DFT results

compound & system & theory & remark & P_ion (formal charges) [μC/cm2] \\
\hline
SrTiO₃-based perovskite alloy with 2 Na on the Sr sublattice and 2 Nb on the Ti sublattice per 8 formula units & one quasi-random cell, stress-free, space group P1, pseudocubic axes a ≤ b ≤ c & r²SCAN+rVV10 & not checked against measurements; functionals give different space groups; the cell is polar, so this may be a frozen ferroelectric's response; omits the quantum motion that keeps real SrTiO3 non-polar; includes local shifts around the defects & 15.5 \\
KNbO₃ perovskite & (111) film at 0% biaxial strain, space group R3m, pseudocubic axes a ≤ b ≤ c & DFT-LDA & not checked against measurements; functionals give different space groups; the cell is polar, so this may be a frozen ferroelectric's response & 19.7 \\